Calculated properties

Crystal  Space group  System  Theory  Remark  Total spin moment per cell [μ_B]  Maximum local spin moment [μ_B]
Al2SSe2  I41md  phosphorus at the sulfur position, site fraction 1/6  optPBE-vdW  -  1  0.338
LaMgNO  Pmc21  gold at the magnesium position, site fraction 1/8  LDA (VWN)  doubtful  0.000  0.000
Li2RbSbBr6  R-3  lead at the antimony position, site fraction 1/4  AM05  doubtful: the moment doesn't fit the electron count, so bands are partly filled on this k-mesh  0.720  0.101
NaAlP2S6  Fdd2  neutral Na interstitial, 40-atom cell  LDA  doubtful  0.093  0.005